Calculated properties

Compound, Symmetry, System, Theory, Remark, Result
Cu3Sn2, C2/m, -, HISS+SOC, -, theoretical Eg 0.0 eV
AlMnSi, I4mm, -, DFT (LDA), doubtful, directionally averaged hole effective mass (harmonic mean) 1.034 m_0
BaLa3, P4/mmm, -, PET-MAD-S 1.6 (machine-learned potential), -, min. optical phonon freq. at Γ (imag. as negative) 37.73 1/cm
ordered Ta2.5Nb0.5C2, P4/m, under 1.5 GPa pressure, BEEF-vdW, -, theoretical Eg 0.0 eV
AuCuZn4, P4/mmm, fixed Pd4AuCu cell, LDA (VWN), -, D(E) averaged from about 0.2 eV below to about 0.2 eV above EF 0.232 states/eV per atom
WMoIrPt, Pmmm, -, DFT-r2SCAN, -, V/N 15 A^3/atom
ScInW2O8, P-3m1, at 2 GPa, TASK, -, theoretical Eg 3.6 eV
L11 PdPt, -, -, DFT-PBEsol, -, D(E) averaged from about 0.2 eV below to about 0.2 eV above EF 1.877 states/eV per atom; mean Fermi speed 3.523 10⁵ m/s; polycrystalline shear modulus in the Voigt-Reuss-Hill approximation 69.60 GPa; modulus of elasticity (Hill average) 191.1 GPa; c11 369.3 GPa; c12 203.6 GPa